DFT results

SevenNet-0 (machine-learned potential) predicts that W2MoSi6 (Immm) has an enthalpy of formation of -0.47 eV/atom.
GGA-PBE gives the (11-20) surface of In2PSb (R3m) (8.8 Å film) (remark: doubtful: it includes the strain energy of another functional's geometry) a specific surface energy of 0.37 J m⁻².
PBE+D3(BJ) predicts that an isolated sheet of HfS2Se2Sn (P2/m) (thickness of 2 layers) has a ⟨d_NN⟩ of 2.603 Å, a height difference Δz between the highest and lowest atoms of 9.331 Å and an average layer spacing d_avg of 6.040 Å.
revPBE predicts that CsRbI2 (R-3m) has a harmonic mean of the directional hole effective masses of 1.346 m₀.
r2SCAN meta-GGA predicts that a neutral missing Hf atom (V_Hf) in HfTi2N3 (hafnium titanium nitride) (I4/mmm) (30-atom supercell, elemental reference states) (remark: doubtful: it includes the strain energy of another functional's geometry) has an energy of formation of 2.65 eV.
GGA-PBE gives a neutral missing N atom (V_N) (site 1 of 7) in CHf7N7Zr (P1) (32-atom supercell) a D(E) averaged from about 0.4 eV below to about 0.4 eV above E_F of 0.253 states/eV per atom.
r2SCAN meta-GGA predicts that neutral interstitial Zn (Zn_i) in CdZnS2 (cadmium zinc sulfide) (P3m1) (36-atom supercell) has a maximum displacement of a host atom from its unrelaxed position of 0.127 Å.
DFT-LDA gives a (0001)-oriented film of elemental antimony (Sb) (≈15 Å thick, Sb → Sn substitution at the outermost Sb sites) (remark: doubtful) an E_vac − E_F of 4.80 eV.